DFT results

formula	symmetry	system	functional	remark	result
TiN	Fm-3m	one S atom captured by the N monovacancy, S coordination: 6 Ti, incl. E_f(V_N) vs. elemental N, S source: H2S, H2 released	r2SCAN meta-GGA	not checked against measurements	solution energy without ZPE correction 3.57 eV; ZPE-corrected solution energy 3.51 eV
beta-Ga2O3	C2/m	C on O's site, on the O site with 3 Ga neighbours at a mean 1.91 Å, net spin 0 μB at charge +2 and 1 μB at charge +1, in a metastable form at charge +1	DD-r2SCAN + one-dimensional multiphonon theory with HSE06 coupling	one charge is never the lowest (negative U); such values missed their lab check badly, and real capture can be far faster	direct NMP electron capture cross section, 300 K, charge state +2 3.2e-15 cm²
the reaction HI* + O* → OH* + I* on Si-terminated PtSi(011) (axes b < a < c)	-	-	r2SCAN+rVV10//rev-vdW-DF2	not checked against measurements; the surface itself rearranges	reaction energy relative to isolated adsorbed species, without coadsorbate interactions -2.67 eV
gaseous GaH2(NiPr2)	-	name: (diisopropylamido)dihydridogallium	ωB97M-V//ωB97X-D3(BJ)	-	IP_vert 7.94 eV
gas-phase reaction WF6(NMe3) → WF6 + NMe3	-	-	CCSD(T)//PBE0-D3(BJ)	-	BDE_298 46.6 kJ mol⁻¹
Si3Ge:Bi (P-4m2, 4.17% of Si sites, [Bi] = 1.5×10²¹ cm⁻³)	-	ordered alloy, periodic array of neutral dopants, site beside 2 Si and 2 Ge, at the undoped r2SCAN lattice, site symmetry mm2, no spin-orbit coupling	r2SCAN meta-GGA	not checked against measurements; another form is close in energy, and other methods may prefer it	free-electron-to-donor ratio n/ND 1
LiF (100)	-	reaction Li* + F* + HCl(g) → Li vacancy + LiCl(g) + HF(g) at a top Li atom (originally bonded to 5 F), periodic surface cell, 1.18 nm² in area	HSE06-D3(BJ)//r2SCAN+rVV10	r2SCAN+rVV10 missed its lab check on which materials etch	overall reaction energy, normalized per atom removed 3.81 eV
wurtzite AlN	P63mc	As_Al, charge -3, spin 1/2, about C1 symmetry, nucleus: Al with 4 N at 1.86 to 1.90 Å, 4.8 Å from the atom with the most spin	HSE06 hybrid DFT	this charge is never the stable one; the isotropic part lacks core polarization	²⁷Al isotropic hyperfine coupling constant 16.7 MHz; ²⁷Al anisotropic hyperfine constant b (A∥ = a + 2b) 1.43 MHz
hcp-Ru STGB (10-11)[1-210] with S solute	-	1 solute atom per 0.66 nm²	GGA-PBEsol	only its sign in r2SCAN was checked against measurements	change in Griffith work of interfacial separation per solute atom (Rice-Wang, negative if embrittling), solute at the energetically preferred site on either fracture surface -3.96 eV
CH2CCCCH2 adsorbed on CsCl-type RuSi(110) with Ru/Si termination	-	-	detailed balance with unit sticking on RPBE//rev-vdW-DF2	the same calculation in rev-vdW-DF2 missed its lab check on binding energies	common logarithm of the desorption rate coefficient k_des in s⁻¹ at 200 °C 10.3; common logarithm of the desorption rate coefficient k_des in s⁻¹ at 300 °C 11.8; common logarithm of the desorption rate coefficient k_des in s⁻¹ at 400 °C 12.9
surface reaction SiCl3F* → SiCl2F* + Cl* on the Ni-terminated δ-Ni2Si(100) surface (axes b < a < c)	-	-	rev-vdW-DF2	this method missed its lab check	energy barrier for the surface reaction from the adsorbed initial state 0.34 eV; transition-state energy referenced to the vapour-phase reactant -0.54 eV
reaction Rh(acac)(CO)2* + O* → Rh(acac)(CO)* + CO2* on Rh(111) precovered with 5.1 O per nm²	-	1.57 nm² cell, acac: acetylacetonate	harmonic transition-state theory on r2SCAN+rVV10//rev-vdW-DF2	the same calculation in rev-vdW-DF2 missed its lab check on clean surfaces' barriers; the barrier may be too low, as DFT didn't follow the whole path; DFT didn't follow the whole path; the slab's lower magnetic state isn't used; may be too fast, as any rise to the separated fragments isn't counted	log10(kf/s⁻¹) at 200 °C, per site at unit coverages -1.3; log10(kf/s⁻¹) at 300 °C, per site at unit coverages 1.2; log10(kf/s⁻¹) at 400 °C, per site at unit coverages 3.0
aqueous cleavage of the Sn-O bond of Sn(CH3)(OH)2-OSn(OH)2CH3 (a cluster model of a tin-oxo resist) by HO2⁻ (keeping its O-O bond)	-	microsolvated by 3 extra waters, 1 mol/L etchant, metal binds the entering ligand first	r2SCAN-D4/SMD//B3LYP-D4	this method missed its lab check; includes the metal's uptake of water; the metal may hold too few waters; forms with a further bridge, which can be much lower, were left out	ΔG(separated reactants → reactant complex) at 25 °C -42.0 kJ mol⁻¹; first transition-state free energy referenced to the reactants at infinite separation (tin–oxygen bond formation, 25 °C) -30.8 kJ mol⁻¹; Gibbs free energy of the first intermediate (bond intact, new non-water ligand on the metal) relative to the separated reactants at 25 °C -42.1 kJ mol⁻¹; Gibbs free energy of TS2 (2 H transfers) relative to the separated reactants at 25 °C -34.7 kJ mol⁻¹; Gibbs free energy of the second intermediate (bond intact, new non-water ligand on the metal) relative to the separated reactants at 25 °C -56.8 kJ mol⁻¹; G_rel of the product complex (25 °C, reference: infinitely separated reactants) -36.1 kJ mol⁻¹
O vacancy with added 2 F near the interface of amorphous SiO2 on amorphous InGaZnO4 (model 2)	-	0.4 Å into the a-SiO2 from interface 1	HSE06 hybrid DFT	one site in one model	net spin moment, q = 0 0.00 μB
a-Al2O3 with an OH site density of 7.2 sites/nm²	-	reaction O-H* + HfCpCl3 → O-Hf(C5H5)Cl2* + HCl (HfCpCl3 = trichloro(cyclopentadienyl)hafnium), 1.11 nm² slab cell, gas phase at 10 Pa	transition-state theory on rev-vdW-DF2//r2SCAN+rVV10	this method missed its lab check on sticking probabilities; a higher saddle may lie on the way; a lower path may exist; includes a surface proton's move; one patch of a glass that a learned potential made; other bonds change too; the slab has a lower form; with estimated vibrations	Arrhenius activation energy Ea with the adsorbed state as initial state, T = 250 °C 0.68 eV; decadic logarithm of the rate coefficient in s⁻¹ for reaction out of the adsorbed state at 250 °C 7.0
the gas-phase dissociative electron attachment e⁻ + C2F3 → CF2C + F⁻	-	parent molecule: trifluorovinyl radical	ωB97M-V//ωB97X-D3(BJ)	not checked against measurements	0 K thermochemical limit for the reaction 1.08 eV
vacancy-compensated Sc-doped Pca2₁ ZrO2, Sc on 6.25% of cation sites and vacancies on 1.56% of O sites	-	(001)-oriented film at +2% biaxial strain, single Zr30Sc2O63 special quasirandom structure	HSE06 on r2SCAN+rVV10 geometries	not checked against measurements	calculated Eg (counting any defect levels) 4.92 eV
N in place of one Cu atom 3.7 Å below the Cu(110) surface	-	N relaxes off the site	rev-vdW-DF2	-	vertical position of N above the clean surface's outermost atoms -4.88 angstrom; Δr(N) relative to the lattice site 1.65 angstrom; N–Cu nearest-neighbour distance 1.90 angstrom; partial charge on N from Bader analysis -1.03 e; maximum host-atom displacement Δr_max 0.15 angstrom
additional Sn atom in organosilicate glass (SiCOH) with a 25% fraction of CH2 bridging groups	-	cell average, taking the minimum-energy configuration from each cell	r2SCAN+rVV10 on r2SCAN geometries	not checked against measurements; the glass is a bond-switching model	charge-state transition level (+2/+1) referenced to the VBM 1.30 eV; charge-state transition level (+1/0) referenced to the VBM 2.04 eV
sublimation 1/2 Ga2(C3H7S)6(s) → GaC9H21S3(g) (C3H7S has SMILES CC(C)[S-])	-	molecular crystal, space group P-1, 1 formula unit per primitive cell, hypothetical packing copied from the Al analogue, an ordered model of a disordered crystal	PBE0-D4//rev-vdW-DF2	the same calculation in rev-vdW-DF2 missed its lab check on differences between like compounds	sublimation energy excluding zero-point and thermal contributions 142.5 kJ mol⁻¹; estimated sublimation enthalpy ΔH_sub at 298 K (static ΔE_sub − 2RT) 137.5 kJ mol⁻¹
GaN (P63mc) with Be on 6.25% of the Ga sites (2.7×10²¹ cm⁻³)	-	periodic array of neutral dopants, at the undoped r2SCAN lattice, no spin-orbit coupling	TASK on r2SCAN geometries	the same calculation in HSE06 missed its lab check	optical bandgap increase with EF lowered rigidly in the undoped host bands to give the same hole count 0.491 eV; optical effective mass of the undoped host at the same hole concentration in the rigid-band approximation 1.38 mₑ; unscreened plasma energy of the undoped host in the rigid-band approximation at the same hole concentration 1.65 eV
post-reactive complex in the gas-phase abstraction reaction of SiHCl3 with NH2 to give SiCl3 and NH3	-	doublet spin state	ωB97M-V//ωB97X-D3(BJ)	not checked against measurements	enthalpy relative to the separated reactants at 298 K -93.9 kJ mol⁻¹
β-Si3N4	P63/m	interstitial C, charge +1, C1 symmetry	RPBE at r2SCAN's lattice	-	d_min(C–N) at the defect 1.370 angstrom
gas-phase abstraction Ru(cymene)(tmm) + CH3 → Ru(cyclo[C(C(CH3)2)CHCHC(CH3)CHCH])(tmm) + CH4	-	cymene: p-cymene, tmm: trimethylenemethane	ωB97X-D3(BJ)	-	r(C–H) of the reacting bond in the first reactant 1.10 angstrom; Mayer bond order of the reacting C-H bond in the first reactant 0.92; q_Hirshfeld(Ru) in the first reactant 0.34 e; Hirshfeld atomic charge of the carbon at the reaction centre in the first reactant -0.03 e
wurtzite ZnO	P63mc	Zn_i, charge +2, atom: Zn with 6 O at 2.03 to 2.33 Å and 6 Zn at 2.42 to 2.68 Å, part of the defect	HSE06 ΔSCF on r2SCAN geometries	such values missed their lab check, which had only other elements	Zn 2p core-level binding energy shift from the defect-free crystal 2.20 eV
diamond cubic Si	Fd-3m	Al_Si-N_Si complex, charge -1, spin 1/2, about Cs symmetry, nucleus: Si with 4 Si at 2.35 to 2.36 Å, 5.84 Å from the atom with the most spin, mean of 2 alike	DD-PBE0 on HSE06 geometries	the isotropic part lacks core polarization	isotropic hyperfine interaction with the ²⁹Si nucleus -20.2 MHz; ²⁹Si anisotropic hyperfine parameter b (with A∥ = a + 2b) -1.94 MHz
rutile modification of TiO2	-	-3% biaxially strained (001) layer, P42/mnm symmetry, axes in the ideal rutile setting, a ≤ b	r2SCAN+rVV10	not checked against measurements; from finite fields, so perhaps 2-3% low	high-frequency dielectric constant along a 6.55; ion-clamped dielectric constant along b 6.55; ε^∞_cc 7.48
gas-phase reaction Mo2Br8 → 2 MoBr4	-	-	RPBE//PBE0-D3(BJ)	not checked against measurements; a ground state's spin is unsure	Δ_dissH(298 K) -27.7 kJ mol⁻¹
gas-phase reaction BMe(NMe2)2 → B(NMe2)2 + Me	-	-	CCSD(T)//PBE0-D3(BJ)	not checked against measurements	BDE_298 416.7 kJ mol⁻¹
gas-phase dissociative ionization e⁻ + Ni(CO)2(CNMe) → Ni(CO)(CNMe)⁺ + CO + 2 e⁻	-	CNMe: methyl isocyanide	B2GP-PLYP-D3(BJ)//ωB97X-D3(BJ)	not checked against measurements; the double hybrid and the other functionals disagree	0 K thermochemical limit for the reaction 9.57 eV
freestanding Hf0.5Zr0.5O2 membrane with (101) faces and 12 cation layers, derived from the polar oIII polymorph (Pca2_1)	-	spontaneous polarization along c, Hf/Zr/Hf/Zr plane sequence, 1 OH⁻/37 Å² added to the + face, 1 H⁺/37 Å² to the − face	r2SCAN+rVV10	not checked against measurements	eff. coordination no., cation layer 1 from the positive-polarization side 5.2; eff. coordination no., cation layer 2 from the positive-polarization side 6.7; eff. coordination no., cation layer 3 from the positive-polarization side 6.8; eff. coordination no., cation layer 4 from the positive-polarization side 6.7; eff. coordination no., cation layer 5 from the positive-polarization side 6.8; eff. coordination no., cation layer 6 from the positive-polarization side 6.8
silicon (amorphous, hydrogenated, 10 at.% H, cell formula H12Si108)	-	reaction Si-Si + H2O → Si-OH + H-Si of one molecule with one Si-Si bond, one typical bond, r = 2.34 Å, CN = 4 for the attacked Si and 4 for the leaving Si, all neighbors Si, leaving-atom angles to the bond 106°/106°/109°	r2SCAN+rVV10	barely checked against measurements; a learned potential made the glass; other bonds change too; probably about 0.2 eV too low, to judge by coupled cluster on molecules; the highest of 2 saddles; a higher saddle may lie on the way	reaction barrier measured from the molecule's most stable state beside the bond 0.90 eV